Simulation summary

Compound, System, Theory, Remark, Result
an isolated pair of neutral Li and Pb atoms, "lowest electronic state found, relative to the separate atoms", scalar-relativistic r2SCAN, "not checked against measurements; lacks spin-orbit coupling, which matters here", V(r = 1.3 Å) 13.10 eV; V(r = 1.4 Å) 9.077 eV; V(r = 1.5 Å) 6.063 eV; V(r = 1.6 Å) 3.869 eV; V(r = 1.8 Å) 1.081 eV; V(r = 2 Å) -0.395 eV
an isolated pair of neutral H and Y atoms, "lowest electronic state found, relative to the separate atoms", scalar-relativistic r2SCAN, not checked against measurements, V(r = 0.05 Å) 7492.3 eV; V(r = 0.07 Å) 4694.8 eV; V(r = 0.1 Å) 2756.3 eV; V(r = 0.125 Å) 1919.6 eV; V(r = 0.15 Å) 1395.7 eV; V(r = 0.2 Å) 807.9 eV
an isolated pair of neutral He and Tc atoms, "lowest electronic state found, relative to the separate atoms", scalar-relativistic PBE0, not checked against measurements, V(r = 0.3 Å) 776.3 eV; V(r = 0.35 Å) 549.5 eV; V(r = 0.4 Å) 393.6 eV; V(r = 0.45 Å) 285.1 eV; V(r = 0.5 Å) 209.3 eV; V(r = 0.6 Å) 117.6 eV
an isolated pair of neutral Na and Te atoms, "lowest electronic state found, relative to the separate atoms", scalar-relativistic r2SCAN, not checked against measurements, V(r = 0.25 Å) 6288.2 eV; V(r = 0.3 Å) 4173.4 eV; V(r = 0.35 Å) 2913.2 eV; V(r = 0.45 Å) 1495.7 eV; V(r = 0.5 Å) 1101.8 eV; V(r = 0.6 Å) 638.1 eV
Si + In system (two neutral atoms in free space), "lowest electronic state found, relative to the separated-atom limit", scalar-relativistic ωB97M-V, not checked against measurements, V(r = 1.2 Å) 45.99 eV; V(r = 1.3 Å) 30.64 eV; V(r = 1.4 Å) 20.46 eV; V(r = 1.5 Å) 13.51 eV; V(r = 1.6 Å) 8.686 eV; V(r = 1.8 Å) 2.982 eV
Cd + Sb system (two neutral atoms in free space), "lowest electronic state found, relative to the separated-atom limit", scalar-relativistic LDA, not checked against measurements, V(r = 1.4 Å) 47.27 eV; V(r = 1.5 Å) 30.57 eV; V(r = 1.6 Å) 19.72 eV; V(r = 1.8 Å) 7.897 eV; V(r = 2 Å) 2.713 eV; V(r = 2.2 Å) 0.516 eV
C + Nb system (two neutral atoms in free space), "lowest electronic state found, relative to the separated-atom limit", scalar-relativistic MP2, not checked against measurements, V(r = 0.4 Å) 992.8 eV; V(r = 0.45 Å) 718.0 eV; V(r = 0.5 Å) 532.7 eV; V(r = 0.6 Å) 308.4 eV; V(r = 0.7 Å) 181.3 eV; V(r = 0.8 Å) 105.3 eV
an isolated pair of neutral Be and Ir atoms, "lowest electronic state found, relative to the separate atoms", scalar-relativistic Hartree-Fock, not checked against measurements, V(r = 0.15 Å) 8965.2 eV; V(r = 0.2 Å) 4940.3 eV; V(r = 0.25 Å) 3016.6 eV; V(r = 0.3 Å) 1978.7 eV; V(r = 0.35 Å) 1350.2 eV; V(r = 0.4 Å) 943.2 eV
Li + Bi system (two neutral atoms in free space), "lowest electronic state found, relative to the separated-atom limit", scalar-relativistic r2SCAN, "not checked against measurements; lacks spin-orbit coupling, which matters here", V(r = 0.7 Å) 163.5 eV; V(r = 0.8 Å) 103.3 eV; V(r = 0.9 Å) 66.28 eV; V(r = 1 Å) 43.39 eV; V(r = 1.1 Å) 29.03 eV; V(r = 1.2 Å) 19.82 eV
an isolated pair of neutral Na and Pt atoms, "lowest electronic state found, relative to the separate atoms", scalar-relativistic CCSD(T), not checked against measurements, V(r = 0.5 Å) 1274.3 eV; V(r = 0.6 Å) 703.6 eV; V(r = 0.7 Å) 413.1 eV
Y + La system (two neutral atoms in free space), "lowest electronic state found, relative to the separated-atom limit", scalar-relativistic Hartree-Fock, not checked against measurements, V(r = 2.4 Å) 1.284 eV
an isolated pair of neutral H and Ge atoms, "lowest electronic state found, relative to the separate atoms", scalar-relativistic PBE0, not checked against measurements, V(r = 0.25 Å) 421.5 eV; V(r = 0.3 Å) 273.0 eV; V(r = 0.35 Å) 185.5 eV; V(r = 0.4 Å) 131.5 eV; V(r = 0.45 Å) 96.49 eV; V(r = 0.5 Å) 72.72 eV
Na + Bi system (two neutral atoms in free space), "lowest electronic state found, relative to the separated-atom limit", scalar-relativistic r2SCAN, "not checked against measurements; lacks spin-orbit coupling, which matters here", V(r = 0.9 Å) 191.5 eV; V(r = 1 Å) 122.6 eV; V(r = 1.1 Å) 79.28 eV; V(r = 1.2 Å) 52.17 eV; V(r = 1.3 Å) 35.05 eV; V(r = 1.4 Å) 24.03 eV
an isolated pair of neutral Ti and V atoms, "lowest electronic state found, relative to the separate atoms", scalar-relativistic PBE0, not checked against measurements, V(r = 1.8 Å) -1.045 eV
C + Cd system (two neutral atoms in free space), "lowest electronic state found, relative to the separated-atom limit", scalar-relativistic r2SCAN, not checked against measurements, V(r = 1.6 Å) 1.724 eV; V(r = 1.8 Å) -0.375 eV; V(r = 2 Å) -1.102 eV
an isolated pair of neutral I and Xe atoms, "lowest electronic state found, relative to the separate atoms", scalar-relativistic LDA, not checked against measurements, V(r = 0.8 Å) 804.5 eV; V(r = 0.9 Å) 519.5 eV; V(r = 1 Å) 340.6 eV; V(r = 1.1 Å) 230.2 eV; V(r = 1.2 Å) 159.6 eV; V(r = 1.3 Å) 112.7 eV
an isolated pair of neutral Sc and As atoms, "lowest electronic state found, relative to the separate atoms", scalar-relativistic r2SCAN, not checked against measurements, V(r = 1.2 Å) 45.45 eV; V(r = 1.3 Å) 29.42 eV; V(r = 1.4 Å) 18.91 eV; V(r = 1.5 Å) 11.61 eV; V(r = 1.6 Å) 6.702 eV; V(r = 1.8 Å) 0.769 eV
O + Xe system (two neutral atoms in free space), "lowest electronic state found, relative to the separated-atom limit", scalar-relativistic r2SCAN, not checked against measurements, V(r = 0.2 Å) 7904.7 eV; V(r = 0.25 Å) 4873.1 eV; V(r = 0.3 Å) 3217.6 eV; V(r = 0.35 Å) 2243.0 eV; V(r = 0.4 Å) 1612.6 eV; V(r = 0.45 Å) 1173.8 eV
S + Cs system (two neutral atoms in free space), "lowest electronic state found, relative to the separated-atom limit", scalar-relativistic LDA, not checked against measurements, V(r = 0.6 Å) 918.7 eV; V(r = 0.7 Å) 554.9 eV; V(r = 0.8 Å) 355.4 eV; V(r = 0.9 Å) 240.3 eV; V(r = 1 Å) 165.0 eV; V(r = 1.1 Å) 113.4 eV
Co + Ni system (two neutral atoms in free space), "lowest electronic state found, relative to the separated-atom limit", scalar-relativistic r2SCAN, not checked against measurements; r2SCAN's free Co atom has a configuration that isn't the lowest in CCSD(T), V(r = 0.8 Å) 196.9 eV; V(r = 0.9 Å) 117.9 eV; V(r = 1 Å) 69.54 eV; V(r = 1.1 Å) 40.29 eV; V(r = 1.2 Å) 23.32 eV; V(r = 1.3 Å) 13.29 eV
B + P system (two neutral atoms in free space), "lowest electronic state found, relative to the separated-atom limit", scalar-relativistic Hartree-Fock, not checked against measurements, V(r = 1.3 Å) 3.966 eV; V(r = 1.4 Å) 0.976 eV; V(r = 1.5 Å) -0.722 eV
Ga + Rh system (two neutral atoms in free space), "lowest electronic state found, relative to the separated-atom limit", scalar-relativistic Hartree-Fock, not checked against measurements, V(r = 0.3 Å) 8760.8 eV; V(r = 0.35 Å) 5870.1 eV; V(r = 0.4 Å) 4074.2 eV; V(r = 0.45 Å) 2941.7 eV; V(r = 0.5 Å) 2128.8 eV; V(r = 0.6 Å) 1111.5 eV
Na + Y system (two neutral atoms in free space), "lowest electronic state found, relative to the separated-atom limit", scalar-relativistic r2SCAN, not checked against measurements, V(r = 0.5 Å) 896.5 eV; V(r = 0.6 Å) 512.6 eV; V(r = 0.7 Å) 299.1 eV; V(r = 0.8 Å) 184.8 eV; V(r = 0.9 Å) 121.0 eV; V(r = 1 Å) 82.68 eV
Ar + Ru system (two neutral atoms in free space), "lowest electronic state found, relative to the separated-atom limit", scalar-relativistic ωB97M-V, not checked against measurements, V(r = 0.25 Å) 8451.8 eV; V(r = 0.3 Å) 5606.8 eV; V(r = 0.35 Å) 3889.0 eV; V(r = 0.4 Å) 2701.2 eV; V(r = 0.45 Å) 1934.2 eV; V(r = 0.5 Å) 1425.4 eV
Cl + Cd system (two neutral atoms in free space), "lowest electronic state found, relative to the separated-atom limit", scalar-relativistic PBE0, not checked against measurements, V(r = 1.3 Å) 33.87 eV; V(r = 1.4 Å) 21.88 eV; V(r = 1.5 Å) 13.65 eV; V(r = 1.6 Å) 8.025 eV; V(r = 1.8 Å) 1.701 eV; V(r = 2 Å) -0.967 eV
neutral Ni atom interacting with a second neutral Ni atom in vacuum, "lowest electronic state found, relative to the separated-atom limit", scalar-relativistic ωB97M-V, not checked against measurements, V(r = 2 Å) -1.299 eV
Kr + Ta system (two neutral atoms in free space), "lowest electronic state found, relative to the separated-atom limit", scalar-relativistic PBE0, "not checked against measurements; lacks spin-orbit coupling, which matters here", V(r = 3 Å) 0.153 eV; V(r = 3.25 Å) 0.077 eV; V(r = 3.5 Å) 0.033 eV
C + Se system (two neutral atoms in free space), "lowest electronic state found, relative to the separated-atom limit", scalar-relativistic CCSD(T), not checked against measurements, V(r = 0.125 Å) 9688.8 eV; V(r = 0.15 Å) 6979.4 eV; V(r = 0.2 Å) 3981.3 eV; V(r = 0.25 Å) 2519.1 eV; V(r = 0.3 Å) 1721.5 eV; V(r = 0.35 Å) 1204.5 eV
S + Ti system (two neutral atoms in free space), "lowest electronic state found, relative to the separated-atom limit", scalar-relativistic Hartree-Fock, not checked against measurements, V(r = 0.15 Å) 12036.4 eV; V(r = 0.2 Å) 6907.6 eV; V(r = 0.25 Å) 4425.2 eV; V(r = 0.3 Å) 2976.2 eV; V(r = 0.35 Å) 2029.6 eV; V(r = 0.4 Å) 1432.5 eV
Ar + Sc system (two neutral atoms in free space), "lowest electronic state found, relative to the separated-atom limit", scalar-relativistic Hartree-Fock, not checked against measurements, V(r = 0.2 Å) 7396.0 eV; V(r = 0.25 Å) 4774.2 eV; V(r = 0.3 Å) 3172.5 eV; V(r = 0.35 Å) 2172.8 eV; V(r = 0.4 Å) 1546.7 eV; V(r = 0.45 Å) 1138.5 eV
Si + Tc system (two neutral atoms in free space), "lowest electronic state found, relative to the separated-atom limit", scalar-relativistic r2SCAN, not checked against measurements; r2SCAN's free Tc atom has a configuration that isn't the lowest in CCSD(T), V(r = 1.5 Å) 7.221 eV; V(r = 1.6 Å) 2.760 eV; V(r = 1.8 Å) -1.942 eV; V(r = 2 Å) -3.605 eV
Os + Bi system (two neutral atoms in free space), "lowest electronic state found, relative to the separated-atom limit", scalar-relativistic ωB97M-V, not checked against measurements, V(r = 1 Å) 377.1 eV; V(r = 1.1 Å) 242.4 eV